{"compound": "BaCaAs2", "space_group": "P-6m2, #187", "method": "r2SCAN+rVV10", "remark": "may be too low, without LO-TO splitting", "highest phonon frequency [cm-1]": 237}